Calculated properties

OsAl (Pm-3m), dissolved Na, rich limits set by the pure elements or spontaneous vacancies, ignoring other compounds; r2SCAN (remark: this method missed its lab check; this route is in doubt); Q (V_Os mechanism, equilibrium, Os-rich, from the most stable site) 4.02 eV; equilibrium activation energy for diffusion by the Al vacancy mechanism, relative to its most stable site (Os-rich limit) 6.91 eV; equilibrium activation energy for diffusion by the Os vacancy mechanism, relative to its most stable site (Al-rich limit) 3.13 eV; Q (V_Al mechanism, equilibrium, Al-rich, from the most stable site) 9.56 eV